α-quartz SiO2 (P3_221), Zr_Si, total spin moment of 0 μB in the 0 charge state and 1 μB in the -1 charge state
functional: HSE06
remark: the same atoms are lower as another defect; from an extrapolated curve; such barriers missed their lab check, and real ones can be far lower
electron capture barrier from Marcus theory (initial charge state 0): 0.26 eV

amorphous InGaZnO4 with a low mass density of 4.75 g cm⁻³, O atom (bonded to 1 In, 1 Ga and 1 Zn; 2.46 Å from the defect) at an O vacancy holding two H (charge +2; as one H on metal and a hydroxyl; the missing O was bonded to 2 In, 1 Ga and 1 Zn; nearest metals Ga at 1.9 Å, In at 2.2 Å, In at 2.6 Å, Zn at 2.6 Å and Zn at 3.5 Å)
functional: HSE06 on r2SCAN geometries
remark: such values missed their lab check; a learned potential made the glass
C_Q (e²qQ/h) of ¹⁷O: 5.86 MHz

amorphous HfO2 with 6.7 OH per nm², C atom (bonded to 3 H and C; one of 4 alike) of intact adsorbed Si(OEt)4, coverage 0.84 per nm²
functional: r2SCAN ΔSCF on r2SCAN+rVV10 geometries
remark: its lab check passed, but had no case like this; one small patch, and a learned potential made the glass; a bond of the surface opens
carbon 1s ionisation energy referred to the adsorbate-free surface's vacuum level after calibration against a single measured line: 289.69 eV